Simulation summary

When B-O bond cleavage in [BF$_{2}$(OH)-OH]⁻ by HF in aqueous solution (3 additional explicit water molecules, 1 M etchant, dissociative pathway) is calculated with PBE0-D3(BJ)/SMD//B3LYP-D4 (remark: this method missed its lab check), the Gibbs energy of the reactant complex relative to the separated reactants (25 °C) is 3.9 kJ/mol, the Gibbs energy of the intermediate relative to the separated reactants (with the bond broken and nothing in its place, 25 °C) is 54.4 kJ/mol and the Gibbs energy of the product complex relative to the separated reactants (25 °C) is -12.0 kJ/mol.
When gaseous P(vinyl) (name: vinylphosphorus) is calculated with r²SCAN-D4//ωB97X-D3(BJ), the electronic energy of the triplet relative to the singlet is 0.18 eV.
We ran harmonic transition-state theory on optB88-vdW//rev-vdW-DF2 on the reaction CHOH* → HCO* + H* on Co(0001) (remark: the same calculation in rev-vdW-DF2 missed its lab check on barriers) and found that its log10 of the forward rate constant in s⁻¹ (200 °C) is 7.0, its log10 of the forward rate constant in s⁻¹ (300 °C) is 8.1, its log10 of the forward rate constant in s⁻¹ (400 °C) is 8.9 and its log10 of the backward rate constant in s⁻¹ (300 °C, per site at unit coverages) is 3.1.
When F$_\text{O}$ in rutile SnO$_{2}$ (charge +1, atom: Sn with 5 O at 2.01 to 2.06 Å and 1 F at 2.21 Å, 2.2 Å from the defect) is calculated with DFT (r2SCAN), the Bader charge of Sn (ground state) is 2.58 e and the change in the Bader charge of Sn (from the perfect crystal) is 0.00 e.
When the isolated neutral V–Se diatomic system (lowest-lying state found, measured from the free-atom dissociation limit) is calculated with scalar-relativistic PBE0 (remark: not checked against measurements), the interaction energy (0.25 Å apart) is 8351.8 eV, the interaction energy (0.3 Å apart) is 5442.9 eV, the interaction energy (0.35 Å apart) is 3761.6 eV, the interaction energy (0.4 Å apart) is 2609.4 eV, the interaction energy (0.45 Å apart) is 1815.5 eV and the interaction energy (0.5 Å apart) is 1300.5 eV.
When Mo$_\text{Ge}$ in cristobalite-like GeSe$_{2}$ [No. 122] (optimal growth conditions for doping, Mo at -1.42 eV and Ge at -0.06 eV on a chemical-potential scale where the pure elements are 0) is calculated with r²SCAN+rVV10 with HSE06 band edges (remark: not checked against measurements), the formation energy with Fermi level in mid gap is 2.13 eV.
When O dopant on the C sublattice at the Si core of the 90° Shockley partial on the basal plane in SiC [No. 186] (4H polytype, Burgers vector 1/3⟨1-100⟩, line along ⟨11-20⟩, glide plane (0001), core structure: glide set, with the double-period reconstruction, one defect per 12.3 Å of line) is calculated with DFT (r2SCAN), the distance from O to its nearest atom (at the core, charge 0) is 1.7 Å, the Löwdin charge of O (at the core, charge 0) is -0.74 e, the distance of its best site from the core's centre (charge 0) is 1.0 Å and the excess Voronoi volume of its best site in the clean core (charge 0) is 2.7 %.
We ran DFT (r2SCAN) on an extra Co atom in hydrogenated amorphous silicon carbonitride (SiCN:H) with 39% H (charge 0, mean over cells) (remark: the glass is a bond-switching model) and found that its Bader charge of Co (at the start of migration) is 0.45 e, its net spin moment (at the start of migration) is 1.5 μB, its distance from Co to its nearest atom (at the start of migration) is 1.70 Å and its strain energy of the glass (at the start of migration) is 3.43 eV.
When Ag$_\text{i}$ in monoclinic HfO$_{2}$ [No. 14] (charge +3, atom: Hf with 7 O at 2.02 to 2.25 Å and 1 Ag at 2.63 Å, 2.6 Å from the defect) is calculated with DFT (r2SCAN), the Bader charge of Hf (ground state) is 2.59 e and the change in the Bader charge of Hf (from the perfect crystal) is -0.06 e.
We ran transition-state theory on rev-vdW-DF2//r²SCAN+rVV10 on the reaction C5H5* + H* → CpH (ligand's removal by adsorbed hydrogen; following CpH → C5H5* + H*) on Ir(111) clean surface (1.02 nm² surface cell) (remark: not checked against measurements; the products lie above the transition state) and found that its log10 of the rate constant of crossing the barrier in s⁻¹ (100 °C) is 1.4, its log10 of the rate constant of crossing the barrier in s⁻¹ (200 °C) is 3.8, its log10 of the rate constant of crossing the barrier in s⁻¹ (300 °C) is 5.4 and its log10 of the rate constant of crossing the barrier in s⁻¹ (400 °C) is 6.5.
We ran DFT (r2SCAN) on the fluorine-on-oxygen substitutional defect in amorphous indium-gallium-zinc oxide (In:Ga:Zn molar ratio of 3:1:2) (O site with bonds of 1.98 Å to Zn, 2.01 Å to Ga, and 2.08 and 2.18 Å to In before substitution) (remark: a learned potential made the glass; not checked against measurements; one site in one model; may include the glass's own relaxation; in a larger cell the conduction band may take its electrons) and found that its transition level below conduction band (+1/-1) is -0.76 eV.
We ran HSE06 on r²SCAN geometries on an O atom (bonded to 1 In, 2 Ga and 1 Zn; 3.41 Å from the defect) at interstitial H (charge -1; as a hydroxyl; nearest metals Zn at 2.5 Å, In at 2.6 Å, In at 2.6 Å, Zn at 2.9 Å and Ga at 3.0 Å) in amorphous In-Ga-Zn oxide (In:Ga:Zn = 2:2:1) (remark: such values missed their lab check; a learned potential made the glass; metals trap two of the electrons, and in HSE06 such forms are almost never as stable as charge +1; includes a lasting rearrangement of the glass) and found that its quadrupole coupling C_Q of ¹⁷O is 4.57 MHz.
We ran CCSD(T)//ωB97X-D3(BJ) on the electron-impact fragmentation of RuHCl gas into the cation RuCl⁺ and the atomic anion H⁻ (remark: not checked against measurements; a ground state's spin is unsure) and found that its thermochemical threshold energy at 0 K is 9.92 eV.
When H$_{2}$ on a Si(100)-(2×1) slab whose dimer atoms each carry one Cl (0.85 intact molecules per nm²) is calculated with r²SCAN+rVV10, the shortest nonbonded distance from adsorbate H to surface Cl is 3.30 Å and the largest change in H-H bond length on adsorption is 0.002 Å.
We ran DLPNO-CCSD(T)/CBS//B3LYP-D4 plus ωB97M-V/SMD solvation on the aqueous reaction HF + Ga(OH)2(OGaF(OH)(H2O))(H2O) → GaF2(OH)(H2O) + Ga(OH)3(H2O) (undissociated molecules at 1 mol/L in pure water, no explicit solvent) (remark: checked against only a few measurements; the continuum hydrates HF too weakly) and found that its Gibbs energy of reaction at 25 °C is -1.2 kJ/mol.
We ran HSE06 on r²SCAN+rVV10 geometries on polar orthorhombic (Pca21) HfO2 with La on 3.12% of the cation sites and Ta on 3.12% of the cation sites (stress-free, one quasi-random Hf30LaTaO64 cell, uniform polarization reversal with oxygen crossing the cation planes, through Pbcm) and found that its theoretical band gap (at the transition state) is 5.33 eV.